{"compound": "Au₅Sn", "space_group": "C2, no. 5", "method": "PBEsol", "remark": "without LO-TO splitting", "highest optical phonon frequency at Γ [cm⁻¹]": 144}
{"compound": "InGa4P3As2", "space_group": "Imm2", "method": "GFN1-xTB (tight binding)", "remark": "without LO-TO splitting", "highest optical phonon frequency at Γ [cm⁻¹]": 351}
{"compound": "Heusler HfPd2Sn", "space_group": "Fm-3m", "method": "HSE06", "remark": "without LO-TO splitting", "highest optical phonon frequency at Γ [cm⁻¹]": 145}
{"compound": "MgPt₂Al", "space_group": "P4/mmm, no. 123", "method": "PBEsol", "remark": "without LO-TO splitting", "highest optical phonon frequency at Γ [cm⁻¹]": 357}
{"compound": "RbVI3", "space_group": "P63/mmc", "method": "r2SCAN", "remark": "not the ground state; without LO-TO splitting", "highest optical phonon frequency at Γ [cm⁻¹]": 228}
{"compound": "AlSbO₄ (aluminum antimonate)", "space_group": "P3₁21, no. 152", "method": "r2SCAN", "remark": "without LO-TO splitting", "highest optical phonon frequency at Γ [cm⁻¹]": 951}
{"compound": "CaYSe2", "space_group": "P4/mmm", "method": "LDA", "remark": "without LO-TO splitting", "highest optical phonon frequency at Γ [cm⁻¹]": 246}
{"compound": "LiZnSbO₄", "space_group": "I4̄, no. 82", "method": "HSE06", "remark": "without LO-TO splitting", "highest optical phonon frequency at Γ [cm⁻¹]": 759}
{"compound": "InScMo₂O₈", "space_group": "P3̄m1, no. 164", "system": "cell parameters taken from InAlMo₂O₈", "method": "PBEsol", "remark": "without LO-TO splitting", "highest optical phonon frequency at Γ [cm⁻¹]": 1017}
{"compound": "K₃TaSeTe₃", "space_group": "R3m, no. 160", "system": "ε_[11̄00] = +1.6%, uniaxial", "method": "MACE-MPA-0 (machine-learned potential)", "remark": "without LO-TO splitting", "highest optical phonon frequency at Γ [cm⁻¹]": 271}
{"compound": "TiRh3", "space_group": "Pm-3m", "system": "+1.5% uniaxial strain along [001]", "method": "r2SCAN", "remark": "without LO-TO splitting", "highest optical phonon frequency at Γ [cm⁻¹]": 219}
{"compound": "WMoS₄", "space_group": "P6̄m2, no. 187", "system": "ε_[112̄0] = -1%, uniaxial", "method": "r²SCAN+D3(BJ)", "remark": "without LO-TO splitting", "highest optical phonon frequency at Γ [cm⁻¹]": 476}